Calculated properties

compound & symmetry & theory & remark & mixing energy relative to SiC and NbC in the P63mc structure [meV atom⁻¹] \\
\hline
Nb5SiC6 & P31m & MACE-MPA-0 (machine-learned potential) & doubtful: the cell and its end members may not have kept one structure & 179.2 \\